| Compound | Symmetry | Theory | Shear modulus [GPa] | Young's modulus [GPa] |
|---|---|---|---|---|
| ScZr₇Ni₄Pd₄Sn₈ | #44 | r²SCAN | 59 | 154 |
| TlErZnS₃ | #166 | r2SCAN+rVV10 | 30 | 77 |